Calculated properties

formula & system & functional & remark & classical activation energy for electron capture at charge -3, from the CC diagram [eV] & Marcus barrier for electron capture in charge state -3 [eV] \\
\hline
monoclinic hafnium oxide & Rh replacing Hf (RhHf), spin-polarized, total moment 0 μB at charge state -3 and 1 μB at charge state -4, not the lowest-energy structure but a metastable one at charge state -3 & HSE06 hybrid DFT & a lower electronic state was found; one charge is never the lowest (negative U); such barriers missed their lab check, and real ones can be far lower & 0.06 & 0.04 \\